{"formula": "Rh6Sn3B2Bi2", "sg": "P-62m, hexagonal", "xc": "r2SCAN", "remark": "metallic, and in good metals electrons carry most of the heat", "bulk over shear modulus": 2.48, "longitudinal sound speed [km/s]": 4.66, "transverse sound speed [km/s]": 2.39, "mean sound speed [km/s]": 2.67, "Debye temperature [K]": 311, "minimum lattice thermal conductivity [W/(m K)]": 0.80}